- stannite-type Cu$_{2}$ZnSiTe$_{4}$, uniaxial strain ∥ [110]: +3%, transverse dimensions constant: HSE06 average nearest-neighbor distance ⟨d$_{NN}$⟩ 2.583 Å, minimum distance from Si to its nearest neighbors 2.551 Å, longest Si bond length in the first coordination shell 2.562 Å
- CrB-type NbB, (010) in-plane biaxial strain of +3%, no out-of-plane cell relaxation: r2SCAN average nearest-neighbor distance ⟨d$_{NN}$⟩ 2.198 Å, minimum distance from Nb to its nearest neighbors 2.462 Å, longest Nb bond length in the first coordination shell 2.588 Å
- Cr-Re compound Cr$_{3}$Re$_{4}$ [I4/mmm], shear strain of +2.25% between the [100] and [001] directions: r2SCAN average nearest-neighbor distance ⟨d$_{NN}$⟩ 2.515 Å, minimum distance from Re to its nearest neighbors 2.539 Å, longest Re bond length in the first coordination shell 3.188 Å
- MgZnGeO$_{4}$ [Cm], cell parameters taken from MgZnHfO$_{4}$: r2SCAN (remark: doubtful: a control may not isolate what it is meant to, or may not be quite as described) average nearest-neighbor distance ⟨d$_{NN}$⟩ 1.934 Å, mean distance d$_{avg}$ of the 6 nearest atoms from the Ge site 2.012 Å
- platinum bismuth selenide (PtBiSe) [Pmn2$_{1}$], shear strain of +2.25% between the [001] and [100] directions: r2SCAN average nearest-neighbor distance ⟨d$_{NN}$⟩ 2.643 Å, minimum distance from Pt to its nearest neighbors 2.594 Å, longest Pt bond length in the first coordination shell 2.750 Å
- Ni-Cu-Ga compound Ni$_{2}$CuGa [P4/mmm], cell parameters taken from Ni$_{2}$CuSn: r2SCAN average nearest-neighbor distance ⟨d$_{NN}$⟩ 2.618 Å, mean distance d$_{avg}$ of the 12 nearest atoms from the Ga site 2.639 Å
- palladium selenide (Pd$_{3}$Se$_{4}$) [C2/m], uniaxial strain ∥ [100]: -1.5%, transverse dimensions constant: r2SCAN average nearest-neighbor distance ⟨d$_{NN}$⟩ 2.542 Å, minimum distance from Pd to its nearest neighbors 2.527 Å, longest Pd bond length in the first coordination shell 2.928 Å
- Fe-Pd-Zn compound FePd$_{2}$Zn [I4/mmm], ++−− spin pattern: PBEsol average nearest-neighbor distance ⟨d$_{NN}$⟩ 2.635 Å
- Nb$_{3}$WSi$_{2}$C$_{6}$ [P3m1], shear strain of +3% between the [11-20] and [0001] directions: r2SCAN average nearest-neighbor distance ⟨d$_{NN}$⟩ 1.984 Å, minimum distance from C to its nearest neighbors 1.891 Å, longest C bond length in the first coordination shell 2.117 Å
- K2SrPbSi2O7 [P3], on the lattice of K2SrPbGe2O7: r2SCAN average nearest-neighbor distance ⟨d$_{NN}$⟩ 1.913 Å, mean distance d$_{avg}$ of the 4 nearest atoms from the Si site 1.647 Å
- Ba$_{2}$ZrO$_{2}$Se$_{2}$ [I4/mmm], cell parameters taken from Sr$_{2}$ZrO$_{2}$Se$_{2}$: HSE06 average nearest-neighbor distance ⟨d$_{NN}$⟩ 2.525 Å, mean distance d$_{avg}$ of the 9 nearest atoms from the Ba site 3.032 Å
- Fe-Rh-Al compound FeRh$_{2}$Al [P4/mmm], 120° spin spiral: PBEsol average nearest-neighbor distance ⟨d$_{NN}$⟩ 2.564 Å
- In$_{3}$GaAl$_{2}$Sb$_{5}$P [Cm], cell parameters taken from In$_{3}$GaAl$_{2}$As$_{5}$P: r2SCAN average nearest-neighbor distance ⟨d$_{NN}$⟩ 2.457 Å, mean distance d$_{avg}$ of the 4 nearest atoms from the Sb site 2.573 Å
- scandium indium tin carbide (Sc$_{4}$InSnC$_{2}$) [P-6m2], cell parameters taken from Ti$_{4}$InSnC$_{2}$: r2SCAN average nearest-neighbor distance ⟨d$_{NN}$⟩ 2.358 Å, mean distance d$_{avg}$ of the 3 nearest atoms from the Sc site 2.174 Å
- manganese aluminum boride (MnAlB) [C2/m], (001) in-plane biaxial strain of +3.6%, no out-of-plane cell relaxation: r2SCAN average nearest-neighbor distance ⟨d$_{NN}$⟩ 2.007 Å, minimum distance from Al to its nearest neighbors 2.207 Å, longest Al bond length in the first coordination shell 2.207 Å
- Ga2GeTe4 [I-4m2], on the lattice of Sc2GeTe4: r2SCAN average nearest-neighbor distance ⟨d$_{NN}$⟩ 2.841 Å, mean distance d$_{avg}$ of the 6 nearest atoms from the Ga site 2.912 Å